First-principles data

formula  case  functional  remark  result
Pt in place of one Pd atom 2.3 Å below the Pd(111) surface  -  r²SCAN+rVV10 on rescaled rev-vdW-DF2 geometries  the same calculation in rev-vdW-DF2 missed its lab check on pure metals  substitution energy E$_{sub}$ (Pt on the Pd site, elemental solid reference states) -0.08 eV; energy of segregation from the corresponding site 4.5 Å deep to this site (negative if favorable) 0.04 eV
tetragonal BaNi$_{2}$P$_{4}$  structure optimized with r2SCAN  r²SCAN + Boltzmann transport with a constant relaxation time  this method missed its lab check on Hall coefficients for a constant mean free path  ordinary Hall effect (OHE) coefficient in a weak a-axis magnetic field at 295 K (negative for electrons) 3.26 ×10⁻¹⁰ m³/C; weak-field ordinary Hall constant at 295 K for a c-axis field (positive if hole-like) 2.94 ×10⁻¹⁰ m³/C; ordinary Hall coefficient R$_{0}$ in the weak-field limit at 295 K, averaged over directions (negative for electron-like carriers) 3.15 ×10⁻¹⁰ m³/C
SiOCH, modeled as methylated amorphous SiO$_{2}$ with 2.8 Si-CH$_{3}$ and 1.4 OH per nm²  reaction [C4H12NSi]* + Ru(PhEt)(Et-chd) → [C4H12NSi]Ru(PhEt)* + Et-chd (Ru(PhEt)(Et-chd) = (1-ethyl-1,4-cyclohexadiene)(ethylbenzene)ruthenium) at a full inhibitor layer of bis(dimethylamino)dimethylsilane (bound by SiMe2(NMe2)2 + H* → SiC4H12N* + C2H7N; 0.7 per nm²), surface cell area 1.45 nm², p = 10 Pa  transition-state theory on HSE06-D3(BJ)//r²SCAN+rVV10  not checked against measurements; from a constrained structure, not a true saddle; one patch of a glass that a learned potential made; the slab may have a lower form; with estimated vibrations  log10 of the first-order rate constant for reaction of the adsorbed species, in s⁻¹, at 250 °C -15.4
reaction Al(hfac)(CH3)2* → Al(CH3)2* + hfac* on Rh(111)  hfac: hexafluoroacetylacetonate  harmonic transition-state theory on r²SCAN+rVV10//rev-vdW-DF2  the same calculation in rev-vdW-DF2 missed its lab check on barriers; DFT didn't follow the whole path; the slab's lower magnetic state isn't used  base-10 logarithm of the per-site reverse rate constant in s⁻¹ at 300 °C and unit coverages 10.9; log10 of the reaction probability per gas-surface collision at 300 °C 0.0